PBEsol run on hydroxylated (101) face of α-cristobalite SiO2 with 4.9 OH nm⁻² present as single silanols, band of the O-H stretch of hydrogen-bonded OH bonded to Si (one mode per cell) at the reacting site after the step In-O-H* + HfCl4 → In-O-HfCl3* + HCl (earlier: InMe3 binds at O-H and loses Me as CH4, then H2O replaces the grafted group's Me with OH, releasing CH4 (twice)), 1.6 nm² per periodic cell (remark: not checked against measurements; another conformer than in r2SCAN+rVV10; the product may have lower forms; rough, from few k-points) finished: IIR per cell (in-plane, x + y) = 2600 km/mol